First-principles data

We ran r2SCAN+rVV10 on Li2FeGaTe4 (P-4m2, no. 115) and found that its energy separation between the highest and second-highest valence bands at the VBM k-point is 0.20 eV, its minimum CB to CB+1 separation ΔE_min around the CBM is 0.16 eV and its minimum energy spacing between the highest and second-highest valence bands near the band edge is 0.00 eV.